First-principles data

Formula, Symmetry, Theory, V/N [Å³ per atom]
Y3O4Br, "P4/mmm, tetragonal", rMS-RPBEl, 17.9
CuAgZnSiSTe3, P1, PET-MAD-S 1.6 (machine-learned potential), 25.7
Zr3HfCN3, "Pm-3m, cubic", r²SCAN, 12.2
ordered IrIn0.5Ga0.5, "P4/mmm, tetragonal", GGA-PBEsol, 15.1